With PBEsol on rescaled r²SCAN geometries, we obtain for decohesion at a (001) layer of phosphorus atoms substituting for silicon in Mo1 Si2 (#139) (C11b-type structure, P coverage 2.44 nm⁻² (1 per 4 in-plane primitive cells), neutral supercell, cut across a 1.33 Å interplanar gap, both faces Si-terminated) (remark: not checked against measurements) an E_seg per P atom (bulk → relaxed cleavage surface, negative values weaken cohesion) of -0.90 eV, a relative change in relaxed cleavage energy compared with the pristine crystal of -6.7 % and a Griffith work of fracture after relaxation (both fracture surfaces together) of 4.92 J m⁻².